Simulation summary

PBE predicts that the AlB2-type yttrium diboride (11-20) surface has a work function of 2.96 eV. r²SCAN gives the BaPd₂As₂ (114) surface [I4/mmm, no. 139] a work function of 3.78 eV. r2SCAN+rVV10 gives the (110) surface of Pd3In3Ga4 [Im-3m] a work function of 4.22 eV. r²SCAN gives the PtGa₄ (001) surface [P4/mmm, no. 123] a work function of 4.07 eV. r²SCAN predicts that the V₆C₂N (10-11) surface [P-31m, no. 162] has a work function of 3.16 eV. r²SCAN predicts that the Zr₃Te (001) surface [I-4, no. 82] has a work function of 3.23 eV. PBE predicts that the L12 NbRu₃ (111) surface [Pm-3m, no. 221] has a work function of 4.64 eV. PBE predicts that the BaPd₂ (10-11) surface [P6/mmm, no. 191] has a work function of 3.55 eV. PBE predicts that the AlZrTe (010) surface [Cmcm, no. 63] has a work function of 4.79 eV. PBE gives the (010) surface of MoAlB MAB phase [Cmcm] a work function of 3.27 eV. r²SCAN gives the Pt₂ZrSn (111) surface [Fm-3m, no. 225] a work function of 4.61 eV. r²SCAN gives the Pt₂ZrAl (111) surface [Fm-3m, no. 225] a work function of 4.57 eV. PBE gives the Ca₅Sb₃ (0001) surface [P6₃/mcm, no. 193] a work function of 2.47 eV. r2SCAN+rVV10 predicts that the barium digermanide (100) surface [P6/mmm, no. 191] has a work function of 3.03 eV. r²SCAN gives the ZrIr₂Zn (110) surface [Fm-3m, no. 225] a work function of 4.46 eV. r²SCAN gives the Ca₂AuSi (100) surface [C2/m, no. 12] a work function of 2.60 eV. r²SCAN gives the hcp osmium (0001) surface a work function of 5.34 eV. In experiments on the (0001) surface of Os (P63/mmc), the work function is 5.59 eV (single crystal, (0001) face). r²SCAN gives the (101) surface of Rh2CdGe [P4/mmm] a work function of 4.52 eV. PBE gives the La₂Tl (001) surface [I4/mmm, no. 139] a work function of 2.70 eV. r²SCAN gives the (0001) surface of Hf2Se [P63/mmc] a work function of 4.91 eV. r²SCAN predicts that the CaNiGe (001) surface [Pnma, no. 62] (spin polarisation off) has a work function of 3.04 eV. r2SCAN+rVV10 predicts that the Ir₂InP₂ (001) surface [I4/mmm, no. 139] has a work function of 3.94 eV. r2SCAN+rVV10 gives the Ca₃La₈N₉H₂ (100) surface [C2/m, no. 12] a work function of 1.79 eV. r²SCAN gives the (10-11) surface of RaAl2Ge2 [P-3m1] a work function of 3.05 eV. r²SCAN gives the (112) surface of AcAlSi [C2/m] a work function of 3.62 eV. PBE gives the Pt₂Cu (001) surface [I4/mmm, no. 139] a work function of 5.69 eV. r²SCAN gives the LaCo₂B₂C (112) surface [I4/mmm, no. 139] (spin polarisation off) a work function of 3.56 eV. r²SCAN gives the (310) surface of Ac2MgNi2 [P4/mbm] (no spin) a work function of 2.96 eV. PBE gives the (112) surface of SrGa4 [I4/mmm] a work function of 3.72 eV. r²SCAN predicts that the hR24-tungsten triboride (11-23) surface has a work function of 4.87 eV. PBE predicts that the cubic triuranium silicide (211) surface has a work function of 3.52 eV. PBE gives the (112) surface of Sr2Pt2In [Immm] a work function of 3.04 eV.